Simulation summary

Within RPBE//rev-vdW-DF2, NH3* decomposition to NH2* + H* over Rh(111) in the presence of coadsorbed ethylcyclopentadienyl (EtCp) at 1.9 nm⁻² (in-plane cell area 1.57 nm²) (remark: the clean surface's cell may differ in width) is found to have an E_TS(covered) − E_TS(clean), both relative to the gas phase of 0.26 eV.

The Ru_Zr defect in monoclinic zirconium dioxide [#14] (charge 0, spin 1, about C1 symmetry, nucleus: Zr with 7 O at 2.05 to 2.26 Å, 3.17 Å from the atom with the most spin) was studied in r2SCAN on HSE06 geometries (remark: not checked against measurements), where its ⁹¹Zr nuclear quadrupole coupling constant (NQCC) equals -22.2 MHz.

CH3C(O)2CHC(CH2)O adsorbed on Ir(100) was studied in RPBE//rev-vdW-DF2 (remark: the same calculation in rev-vdW-DF2 missed its lab check), where its E_form (ref. CH4(g), H2O(g), H2(g)) equals 7.18 eV.

Within PBEsol on r2SCAN geometries, the B primary knock-on atom (PKA) in boron nitride (h-BN structure, bonded to 3 N, 192-atom cell, 0 K, r2SCAN+rVV10 lattice parameters, PKA direction [-0.46 -0.54 1 -0.4] in four-index notation, 46° off-bond, 1.0 Å impact parameter on the N atom 1.0 Å ahead, individual trajectory, recoil energy 24.8 eV) (remark: not checked against measurements) is found to have a stored energy of the relaxed damage of 11.99 eV.

Within r2SCAN+rVV10, the reaction La-O + HBr → La-Br + H-O of one molecule with one La-O bond in a-La2O3 (one typical site with d(La–O) = 2.48 Å, CN(attacked La) = 7 O, CN(leaving O) = 4 La, ∠La–O–La = 93°, 98° and 103° to this bond) (remark: this method missed its lab check on reaction energies; a learned potential made the glass; other bonds change too; the search is unsure in glasses with a metal; the molecule falls apart with no barrier; the attacked bond doesn't fully break; includes a lasting rearrangement of the glass) is found to have a ΔG of reaction at 25 °C, 1 bar per gas of -0.50 eV, a ΔG of reaction at 400 °C, 1 bar per gas of 0.09 eV and a ΔG of reaction at 900 °C, 1 bar per gas of 0.86 eV.

The Ga primary knock-on atom (PKA) in gallium antimonide [#216] (struck atom coordinated to 4 Sb, 144 atoms per cell, 0 K, momentum transfer along [1 1 0.17], 28° off the direction to a bonded atom, Ga lying 4.3 Å downrange at a lateral offset of 0.5 Å) was studied in r2SCAN molecular dynamics, where its peak kinetic energy of the most energetic secondary recoil for a primary recoil of 6.91 eV equals 2.4 eV, its peak kinetic energy of the most energetic secondary recoil for a primary recoil of 8.29 eV equals 2.9 eV, its peak kinetic energy of the most energetic secondary recoil for a primary recoil of 9.95 eV equals 3.4 eV, its peak kinetic energy of the most energetic secondary recoil for a primary recoil of 10.9 eV equals 3.7 eV and its peak kinetic energy of the most energetic secondary recoil for a primary recoil of 11.9 eV equals 4.0 eV.

Vacancy-mediated Sc diffusion in copper [#225] (occupying the Cu lattice site, associated with a missing Cu atom) was studied in RPBE on r2SCAN geometries (remark: not checked against measurements), where its barrier to long-range 3D migration equals 0.59 eV, its E_saddle,max (solute hops) − E_min (solute–vacancy pair) equals 0.23 eV and its solute–vacancy binding energy (positive = attractive) equals 0.20 eV.

The reaction MeOH → OMe* + H* (dissociative adsorption) on bare TiO2 anatase (101) (in-plane supercell area of 1.16 nm²) was studied in HSE06-D3(BJ)//r2SCAN+rVV10 (remark: r2SCAN+rVV10 missed its lab check on barriers), where its activation energy E_a measured from the adsorbed state equals 0.77 eV, its energy of the transition state with respect to the infinitely separated reactants equals -0.33 eV and its energy barrier in the reverse direction equals 0.49 eV.

An ordered monolayer of the thiol C11H24OS (R-SH → RS* + ½ H2, R = 11-hydroxyundecyl) on bare Al(111) (3.63 molecules per nm², 1 per cell) was studied in rev-vdW-DF2 (remark: this kind of calculation missed its lab check; such tilts were far too large), where its chain tilt θ_t away from the perpendicular to the surface equals 49 degrees.

Within r2SCAN with HSE06 band edges, the Ga_Ti defect in rhombohedral BTO (at the chemical-potential limit giving the lowest formation energy, Δμ(Ga) = -3.99 eV, Δμ(Ti) = -8.9 eV (elemental references)) (remark: not checked against measurements) is found to have a defect formation energy at the valence band maximum (q = +1) of 1.13 eV.

An O atom (bonded to 1 In and 3 Zn; 3.88 Å from the defect) at interstitial H (charge -1; as H on metal; nearest metals Zn at 1.6 Å, Zn at 1.7 Å, Zn at 2.8 Å, Zn at 3.1 Å and Zn at 3.2 Å) in amorphous In-Zn mixed oxide with a molar In-to-Zn ratio of 1:3 was studied in r2SCAN (remark: not checked against measurements; a learned potential made the glass; usually not the lowest form at this charge; includes a lasting rearrangement of the glass; without the cell's charged background, about 0.2 eV higher per unit of positive charge; with the core hole its sign may differ), where its initial-state contribution to the O 1s binding energy shift from the average over O atoms in the defect-free film equals 0.23 eV and its change in the atom's initial-state O 1s binding energy on introducing the defect equals -0.69 eV.

Within r2SCAN, cleavage along a (01-12) plane doped with Ca at Al sites in aluminum oxide [#167] (corundum-type structure, 2.05 Ca per nm² or 1 per 2 primitive cells of the plane, neutral cell, cut between atomic planes 1.35 Å apart, with O outermost on both sides, with Ca on the relaxed surface after cleaving) is found to have a Bader charge on Ca of 1.60 e, a closest Ca-O contact of 2.103 Å, a z(Ca) − z(topmost host atom) of 0.32 Å and a magnetic moment on the Ca atom of 0.01 μ_B.

The F_O defect in sinoite (disilicon dinitride oxide) (total magnetic moment 1 μB for q = 0 and 0 μB for q = -1, metastable configuration at q = -1) was studied in DD-r2SCAN (remark: one charge is never the lowest (negative U); such values missed their lab check), where its reorganization energy in charge state 0, from the optimized geometry of charge state -1 equals 1.48 eV, its mean number of phonons emitted (Huang–Rhys factor) on relaxing in charge state 0 from the charge -1 geometry equals 33, its effective vibrational quantum ħΩ at charge 0 along the generalized coordinate Q between charge states 0 and -1 equals 40 meV, its reorganization energy in charge state -1, from the optimized geometry of charge state 0 equals 1.50 eV, its mean number of phonons emitted (Huang–Rhys factor) on relaxing in charge state -1 from the charge 0 geometry equals 32 and its effective vibrational quantum ħΩ at charge -1 along the generalized coordinate Q between charge states 0 and -1 equals 41 meV.

Within r2SCAN ΔSCF, the (Mg_Si + V_C) complex in 4H-silicon carbide (4H polytype, charge 0, on the C site with 4 Si at 1.88 to 1.90 Å and the Si site with 4 C at 1.88 to 1.89 Å, atom: Mg with 3 C at 2.08 to 2.10 Å, part of the defect) (remark: such values missed their lab check, which had only other elements; the frozen core may make Mg's shifts 10 to 20% too large) is found to have a ΔE_B(Mg 2p) relative to Mg_Si (q = -2) of 1.68 eV, an initial-state term of ΔE_B(Mg 2p) (reference: Mg on the Si site, defect charge -2) of 1.71 eV and a final-state screening term in ΔE_B(Mg 2p) relative to Mg_Si(q = -2) of -0.03 eV.

Within TASK, N replacing O near the interface of an amorphous HfO2 layer on amorphous InGaZn4O7 (2.7 Å into the a-InGaZn4O7 from interface 1) (remark: one site in one model; the glass itself may hold the carrier; includes a wider rearrangement of the stack; an unsure charge correction; its depth differs with its charge; the same calculation in HSE06 missed its lab check) is found to have an E(+5/+4) − E_V, with E_V of amorphous InGaZn4O7 of 1.41 eV.

The (Zr_Ga + O_i) complex in beta-gallium(III) oxide [#12] (charge 0, spin 1/2, on the Ga site with 6 O at a mean 2.00 Å, about C1 symmetry, nucleus: Ga with 6 O at 1.86 to 2.18 Å, 3.35 Å from the atom with the most spin) was studied in PBEsol on HSE06 geometries (remark: this charge is never the stable one), where its C_Q(⁶⁹Ga) equals -24.1 MHz and its ∫(ρ↑ − ρ↓) dV over the atom's Voronoi cell equals -0.001 electrons.

gaseous ZrH3 (name: zirconium trihydride) was studied in B2GP-PLYP-D3(BJ)//ωB97X-D3(BJ) (remark: this method's mean absolute error is over its lab check's limit; a ground state's spin is unsure), where its AEA equals 0.63 eV.

A C atom (in C6H18N3Zr; bonded to 3 H and N; one of 6 alike) of the adsorbed product of the step N-H* + Zr(NMe2)4 → N-Zr(NMe2)3* + HNMe2 on α-cristobalite SiO2(101) surface with 4.9 NH2 groups per nm² (adsorbate coverage of 0.61 per nm²) was studied in r2SCAN ΔSCF on r2SCAN+rVV10 geometries (remark: not checked against measurements; one of several forms of this termination; the surface is metastable, as it has a lower form; the product may have lower forms), where its C 1s core-level binding-energy shift relative to C bonded to 3 H and N in gaseous Zr(NMe2)4, averaged over 8 such atoms equals -1.15 eV, its initial-state part of the C 1s shift (relative to C bonded to 3 H and N in gaseous Zr(NMe2)4, a mean over 8 such atoms) equals -0.45 eV and its final-state (screening) part of the C 1s shift relative to C bonded to 3 H and N in gaseous Zr(NMe2)4, a mean over 8 such atoms equals -0.70 eV.

a ferroelectric Pca2_1 Hf0.5Zr0.5O2(111) film sandwiched between Ru(0001) electrodes under short-circuit conditions (6 cation planes thick, ordered alloy, hcp Ru strained to fit the film, abrupt single-domain model, polarization counted from cubic fluorite, with Ta in place of the metal of the electrode's first plane at its top interface, at the top electrode) was studied in TASK on r2SCAN+rVV10 geometries (remark: the same calculation in r2SCAN+rVV10 missed its lab check; an electrode reconstructed; includes any change in the interface's bonding), where its electron barrier with polarization pointing away from the electrode minus that with it pointing toward the electrode equals 0.09 eV.

Within DD-r2SCAN, the P_i defect in 3C-gallium(III) phosphide (spin-polarized, total moment 1 μB at charge state 0 and 0 μB at charge state -1) (remark: other motions may carry the capture; such barriers missed their lab check, and real ones can be far lower) is found to have a Marcus barrier for conduction-band electron capture by the 0 charge state of 0.48 eV and a Marcus-theory energy barrier to hole capture, initial charge -1 of 0.83 eV.

Within r2SCAN, titanium aluminide [#123] (CuAu-type (L1_0), balanced biaxial tension within (110), zero stress normal to the plane) (remark: past the first instability in r2SCAN) is found to have a length of the most stretched Ti–Ti bond at 18% biaxial strain of 3.317 Å, a length of the most stretched Ti–Ti bond at 20% biaxial strain of 3.373 Å, a length of the most stretched Ti–Ti bond at 22% biaxial strain of 3.429 Å, a length of the most stretched Ti–Ti bond at 24% biaxial strain of 3.486 Å and a length of the most stretched Ti–Ti bond at 26% biaxial strain of 3.542 Å.

One impact of a neutral 50 eV Ar atom on Si(100)-(2×1):H with one H per dimer Si atom (incident at 75° from the normal, on a line that passes 1.98 Å from H 1.4 Å above the top and 1.01 Å from H 1.4 Å above the top, slab at 0 K) was studied in PBEsol on r2SCAN geometries (remark: not checked against measurements; a longer run might end differently; one trajectory, not a mean), where its post-impact energy of the relaxed slab and all species leaving it, kinetic energy excluded, with respect to the original slab and the isolated projectile equals 2.50 eV.

Within r2SCAN-D4//ωB97X-D3(BJ), the encounter complex for gas-phase conversion of Pt(CH2CHCH2)2 and BH3 into PtH(CH2CHCH2) and BH2CH2CHCH2 by ligand exchange (multiplicity: singlet) (remark: not checked against measurements) is found to have a H − H(separated reactants) at 298 K of -57.2 kJ/mol.

The Pb_Al defect in magnesium aluminum oxide spinel [#227] was studied in DD-RSH-CAM (remark: a further charge may be stable; this method missed its lab check), where its most positive thermodynamically stable charge state equals 1 e and its lower limit of the stable charge states equals -3 e.